Calculations on Y3Mg2Pd2CuAl (Amm2, no. 38) with r2SCAN yield an Al 3p orbital occupancy per atom of 2.7 and a band center ε_3p − EF of occupied Al states of -2.43 eV. Calculations on GaRuF6 (R-3, no. 148) with r2SCAN yield a G of 38.6 GPa, a tensile modulus of 91.1 GPa, a Poisson ratio of 0.18, a calculated density of 4.97 g/cm³, a bulk modulus (K) of 43.6 GPa and a universal anisotropy factor AU of 3.7.